the reactant complex of the gas-phase ligand exchange CoCp2 + AlH3 → CoHCp + AlH2Cp (doublet state) was studied in PW6B95-D3(BJ)//ωB97X-D3(BJ) (remark: not checked against measurements), where its H(298 K) − ΣH(free reactants, 298 K) equals -26.8 kJ mol⁻¹. The band of the antisymmetric N-H stretch of NH2 bonded to Si (the higher in wavenumber of 2 such; one mode per cell) at the reacting site after the step N-H* + MoO2Cl2 → N-MoO2Cl* + HCl on fully passivated Si(100)-2×1 with one NH₂ on each dimer atom along one side of the row and one H on each along the other (computational cell 1.2 nm² in area) was studied in GGA-PBEsol (remark: not checked against measurements; the product may have lower forms; rough, from few k-points), where its in-plane infrared intensity Ix + Iy per cell equals 44 km/mol. The reaction O(surface) + 2 HBr(g) → 2 Br(surface) + H2O(g) on initially bare monoclinic HfO2(-111), after replacing 5.3 O per nm² by 2 Br each (1.31 nm² cell) was studied in RPA@PBEsol//r2SCAN+rVV10 (remark: not checked against measurements; a rebuilt layer, which a real surface needn't reach), where its average reaction energy from zero to this coverage equals -0.82 eV. An In atom (bonded to 5 O; 2.57 Å from the defect) at an O vacancy holding two H (charge +2; as one H on metal and a hydroxyl; the missing O was bonded to 3 Zn; nearest metals Zn at 1.8 Å, Zn at 2.2 Å, Zn at 2.5 Å, Zn at 3.2 Å and In at 3.7 Å) in a-InGaZnO₄ obtained at a quenching rate of 270 K ps⁻¹ was studied in r²SCAN (remark: not checked against measurements; a learned potential made the glass; without the cell's charged background, about 0.2 eV higher per unit of positive charge; with the core hole its sign may differ), where its In 1s XPS binding energy shift (initial-state approximation) referenced to the mean of all In sites in the defect-free film equals 0.18 eV and its initial-state ΔBE(In 1s) vs. the same atom without the defect equals 0.40 eV. the gas-phase dissociation BH2Ph⁻ → BH2 + Ph⁻ was studied in ωB97M-V//ωB97X-D3(BJ) (remark: not checked against measurements), where its 0 K dissociation energy equals 4.52 eV. Within r²SCAN, an In atom (neighbours O at 2.09, 2.10, 2.12, 2.17 and 2.33 Å; nearest metal Ga at 3.14 Å; 2.46 Å from the defect) at an O vacancy (charge +1; the missing O was bonded to 3 In and 2 Zn; nearest metals In at 2.4 Å, Zn at 2.4 Å, In at 2.5 Å, Zn at 2.5 Å and In at 2.6 Å) in amorphous In-Ga-Zn oxide (In:Ga:Zn = 4:1:1) (remark: a learned potential made the glass; it may ionize in a larger cell; this form is never the stable one in HSE06) is found to have an integrated s spin density within the atom's PAW sphere of 0.006 electrons, a l = 1 projected spin population in the atom's PAW augmentation sphere of 0.001 electrons and a d-projected spin population within the atomic PAW sphere of 0.001 electrons. the gas-phase EI fragmentation SiClBrI₂ + e⁻ → [SiClBrI]⁺ + I + 2e⁻ was studied in PBE0-D3(BJ)//ωB97X-D3(BJ) (remark: not checked against measurements), where its thermochemical threshold Eth(0 K) equals 10.52 eV. Within r2SCAN+rVV10, m-phase HfO₂ (P21/c) with a silicon content of 6.25% of all cations (on a (001) polar-phase template at -1% epitaxial strain, in its own energetically favored orientation, one Hf₃₀Si₂O₆₄ quasirandom configuration) (remark: the monoclinic phase is strongly distorted) is found to have an average QTAIM atomic charge of Si of 3.30 e, an average QTAIM atomic charge of Hf of 2.72 e and an average QTAIM atomic charge of O of -1.38 e. Within ωB97X-D3(BJ), the transition state of the gas-phase ligand exchange WO2Cl2 + SiH3N(CH3)2 → WO2(N(CH3)2)Cl + SiH3Cl (singlet path) is found to have a r(W–Cl) for the bond being broken of 2.75 Å, a Mayer bond order for the W-Cl bond being cleaved of 0.30, a r(Si–N) for the bond being broken of 2.32 Å, a Mayer bond order for the Si-N bond being cleaved of 0.32, a bond-forming W···N distance of 2.02 Å and a BO_Mayer(W–N) of the forming bond of 0.80. gaseous CF3COMe (name: 1,1,1-trifluoroacetone) was studied in PBE0-D3(BJ)//ωB97X-D3(BJ) (remark: this method's mean absolute error is over its lab check's limit), where its adiabatic electron affinity Eea equals 0.27 eV. amorphous In-Ga-Zn-O (In:Ga:Zn = 1:3:6) (quenched structure 1, no defects) was studied in r2SCAN ΔSCF (remark: such values missed their lab check; a learned potential made the glass), where its change in the average core-level separation Eb(O 1s) − Eb(In 3d) compared with the In₂O₃ crystal equals 0.07 eV, its change in the average O 1s − Ga 2p binding energy difference relative to crystalline β-Ga₂O₃ equals -0.23 eV and its change in the average core-level separation Eb(O 1s) − Eb(Zn 2p) compared with the ZnO crystal equals -0.22 eV. Within HSE, an unsaturated bond on a Si atom bonded to three O atoms, close to the interface of SiO₂ on Si₀.₇₅Ge₀.₂₅(110) strained to match Si (4.3 Å into the amorphous SiO2 from interface 2, total charge 0, reaction: Si• + HF → Si-F + H) (remark: one path at one site in one model; not checked against measurements) is found to have a formation energy of the initial state from the neutral dangling bond and gas-phase HF of 0.08 eV, an apparent reaction barrier measured from the isolated neutral dangling bond and gaseous HF of 0.88 eV, a relative energy of the final state (zero: separated neutral dangling bond and HF gas molecule) of -0.85 eV and a reaction energy at infinite separation of reactants and products of -0.96 eV. The reaction O-Zr(NMe2)3* + NH3 → O-Zr(NH2)(NMe2)2* + HNMe2 (co-reactant's ligand exchange; following O-H* + Zr(NMe2)4 → O-Zr(NMe2)3* + HNMe2; the grafted Zr is bonded to one O and one OH of the surface) on α-cristobalite SiO2(101) with 4.9 single silanols per nm² (1.63 nm² cell) was studied in RPBE//r2SCAN+rVV10 (remark: not checked against measurements; other bonds change too), where its reaction energy after desorption of the gaseous product, relative to the separated reactants equals -1.07 eV, its energy of the adsorbed products relative to the separated reactants, before desorption equals -0.97 eV and its energy of desorption of the gaseous product equals -0.10 eV. Within r2SCAN+rVV10, one Rh atom on free-standing pristine graphene, at 6% biaxial tension (at the transition state for passing through) is found to have a distance from the sheet's mid-plane of 0.61 Å, an atoms-in-molecules (AIM) charge on Rh of 0.57 e, a Hirshfeld magnetic moment of Rh of 0.50 Bohr magnetons, a total magnetic moment of 1 Bohr magnetons, a shortest Rh-C distance of 1.94 Å and an E_def of the sheet of 9.10 eV. Within ωB97M-V//r2SCAN+rVV10 with a CCSD(T) cluster correction, the reaction H* + H* → H2(g) (recombinative desorption; both atoms leave one Ge atom) with both atoms from the first of two neighbouring top atoms that aren't dimerised (GeH-H and GeH-H) on Ge(001)-(2×1):H at an in-plane strain of −1.5% (slab model with a 2.48 nm² lateral cell) (remark: not checked against measurements; includes a rearrangement after desorption) is found to have an energy of desorption of the gaseous product of -0.12 eV. Within transition-state theory with Eckart tunneling on r2SCAN-D4//ωB97X-D3(BJ), the gas-phase reaction MoOF4 + SiCl(OSiH3)3 → MoOClF3 + SiF(OSiH3)3 (second reactant: a molecular model of a chloride; surface modeled: silica) (remark: not checked against measurements) is found to have a log10 k at 100 °C (high-pressure limit, k in cm³ molecule⁻¹ s⁻¹) of -25.4, a log10 k at 200 °C (high-pressure limit, k in cm³ molecule⁻¹ s⁻¹) of -23.5, a log10 k at 300 °C (high-pressure limit, k in cm³ molecule⁻¹ s⁻¹) of -22.2 and a log10 k at 400 °C (high-pressure limit, k in cm³ molecule⁻¹ s⁻¹) of -21.3. Within RPBE//r2SCAN+rVV10, the reaction Al* + CH3COOH(g) → Al(CH3COO)* + H* (on O) at a top Al atom (originally bonded to 3 O) on adsorbate-free amorphous Al₂O₃ (periodic surface cell, 1.11 nm² in area) (remark: not checked against measurements; one patch of a glass that a learned potential made) is found to have a reaction energy of ligand uptake of -1.78 eV. Within B2GP-PLYP-D3(BJ)//ωB97X-D3(BJ), gaseous GaHCl2 (name: dichlorohydridogallium) is found to have an IE_v of 11.65 eV. complex of N_S and an adjacent in-plane V_S in a free-standing 2H-phase MoS₂ monolayer was studied in rev-vdW-DF2 (remark: not checked against measurements), where its zero-charge formation energy from gaseous N₂ and α-S equals 4.57 eV. polar orthorhombic (Pca21) ZrO2 with uncompensated vacancies on 3.12% of the O sites (stress-free, Zr32O62 cell) was studied in HSE (remark: not checked against measurements), where its average clamped static dielectric constant equals 24.7, its tr(ε∞)/3 equals 5.06, its clamped static relative permittivity along a (long axis) equals 21.2, its static relative permittivity εr along the b axis at constant strain equals 26.4 and its clamped static relative permittivity along the polar axis c equals 26.3. Pca2_1 HfO₂:(La,Al) with 3.12% La and 3.12% Al on the cation sublattice and 1.56% charge-compensating V_O on the O sublattice (stress-free boundary conditions, one quasirandom Hf₃₀LaAlO₆₃ simulation cell, whole-cell polarization switching that swaps polar and spacer layers) was studied in r2SCAN+rVV10 (remark: another path to the same state is lower), where its transition-state cell volume normalized per cation site equals 35.27 Å³ and its computed band-gap energy (at the transition state) equals 4.0 eV. Within optB88-vdW//rev-vdW-DF2, the reaction B2* → 2 B* on Si-terminated MnP-type RhSi(011) (axes b < a < c) (remark: not checked against measurements) is found to have an energy of reaction with all species adsorbed separately of 0.84 eV. A Zn atom (neighbours O at 1.98, 2.00 and 2.12 Å; H at 1.62 Å; nearest metal In at 3.02 Å; 1.62 Å from the defect) at an O vacancy holding one H (charge +1; as H on metal; the missing O was bonded to 3 In and 1 Zn; nearest metals In at 1.9 Å, Zn at 2.0 Å, In at 2.5 Å, In at 3.1 Å and Zn at 3.5 Å) in amorphous In-Ga-Zn-O (In:Ga:Zn = 4:2:3) was studied in HSE06 ΔSCF on r2SCAN geometries (remark: not checked against measurements; a learned potential made the glass; without the cell's charged background, about 0.2 eV higher per unit of positive charge), where its ΔBE(Zn 2p) relative to the Zn mean in the defect-free film equals 0.46 eV. the loss of one H atom from adsorbed CH₃CH(CH₃)OH to the Ni(111) surface, leaving CH₃CH(CH₃)O* and H* was studied in r2SCAN+rVV10//rev-vdW-DF2 (remark: the same calculation in rev-vdW-DF2 missed its lab check), where its transition-state energy relative to the adsorbed reactant equals 0.76 eV and its apparent activation barrier, referenced to the gas-phase reactant equals -0.14 eV.